DFT results

Calculations on a neutral Cd-on-Po antisite (Cd_Po) in Cd2 Cs2 Po2 S1 (#12) (28-atom supercell, referenced to the pure elements) with SCAN+rVV10 (remark: doubtful: it includes the strain energy of another functional's geometry) yield a defect formation enthalpy ΔH_f of 2.32 eV.

Calculations on Br4 Cl8 Cs3 Rb1 Te2 (#115) with TM (remark: doubtful: it includes the strain energy of another functional's geometry) yield a formation energy from the elements of -1.40 eV atom⁻¹.

With MACE-MPA-0+D3(BJ) (machine-learned potential), we obtain for Be2GeSiAs4 (I-4) an atomic volume of 19.1 A^3/atom.

With HSE, we obtain for Co1 Ge1 Pt1 (11-20) (#156) (t_film = 4.0 Å) a magnetic moment of 0.68 μB per atom.

Calculations on S substituting for F (site 2 of 4) in BaBr2F8 (I-4) (1 in 32) with LDA yield a total spin magnetic moment of the cell of 1 Bohr magnetons and a maximum local spin moment of 0.609 Bohr magnetons.

Calculations on Rh substituting for Co in IrCoGa2 (P4/mmm) (1 in 8) with PET-OMat-S (machine-learned potential) yield a ΔE_sub of -0.67 eV.

With rVV10, we obtain for a neutral H interstitial in PdF5 (C2/c) (36-atom cell) a N(E) within ~0.4 eV of E_F of 0.829 states/eV per atom.

With TASK, we obtain for Cl2 K1 (010) (#12) (t_film = 6.5 Å) a conduction band minimum below the vacuum level of 2.81 eV.

Calculations on a neutral S-site vacancy (V_S) in Cd1 Hg1 S1 Te1 (#24) (supercell of 32 atoms) with HSE yield a calculated max. energy gap near E_F of 1.172 eV and a calculated E_gap (HOMO-LUMO) of 1.172 eV.

Calculations on V10CuAu (C2/m) with HISS+SOC yield a calculated electronic band gap of 0.00 eV.

With PBEsol+D3(BJ), we obtain for Al6 P5 Sb1 (#5) (remark: doubtful: it includes the strain energy of another functional's geometry) a formation energy from the elements of -0.40 eV atom⁻¹.

Calculations on the (100) surface of CaAl2Se4 (I422) (7.4 Å film) with r²SCAN yield a conduction band minimum below the vacuum level of 3.00 eV.

With r²SCAN, we obtain for Bi1 Ca2 Mn1 O6 (010) (#12) (t_film = 11.1 Å) (remark: not the ground state) a WF of 5.05 eV.

Calculations on the (010) surface of Y2NiSi2 (C2/m) (8.3 Å film) with r²SCAN yield a surface energy per unit area of 1.73 J/m2.

With r2SCAN+SOC, we obtain for Pd substituting for Pt in Y4Rh3Pt (P4/mmm) (1 in 4) (remark: doubtful: it includes the strain energy of another functional's geometry) a ΔE_sub of 0.67 eV.

With HSE, we obtain for substitutional Cu on the Ni site (Cu_Ni) (next to 8 Ni and 4 V) in Ni5 V4 (#139) (1/15 substitution) a N(E) within ~0.4 eV of E_F of 0.693 states/eV per atom.

With GAM, we obtain for substitutional Pb on the Mg site (Pb_Mg) in Cu5 Mg1 (#216) (1/4 substitution) a ΔE_sub of 0.41 eV.

With LDA, we obtain for Al3 In5 P2 Sb6 (#6) (remark: doubtful: it includes the strain energy of another functional's geometry) a ΔE_mix vs. R3m Al4PSb3 and R3m In4PSb3 of 7.711 meV atom⁻¹.

Calculations on substitutional Ru on the Ir site (Ru_Ir) in Ir1 O1 Ti3 (#63) (1/6 substitution) with HSE yield a ΔE_sub of 0.63 eV.

With GGA-PBEsol, we obtain for the (100) surface of Nb3WMo6 (P21/m) (15.0 Å film) a WF of 3.69 eV.

With r²SCAN, we obtain for a neutral In-site vacancy (V_In) (site 1 of 6) in Al1 In6 P5 Sb2 (#1) (supercell of 28 atoms) an average outward displacement of the defect's nearest neighbors of -0.388 Å and a maximum host-atom displacement Δr_max of 0.756 Å.

Calculations on substitutional Ga on the Ru site (Ga_Ru) in B3 Ru2 (#194) (x_Ga = 25%) with r²SCAN yield a N(E) within ~0.4 eV of E_F of 0.428 states/eV per atom.

With vdW-DF2, we obtain for Ba1 Pd1 Sb2 Zn1 (#129) a calculated electronic band gap of 0.00 eV.

With GGA-PBEsol, we obtain for substitutional Cd on the In site (Cd_In) (site 1 of 2) in ordered In0.5Al0.5P (#39) (1/8 substitution) (remark: doubtful) a ΔE_sub of 1.02 eV.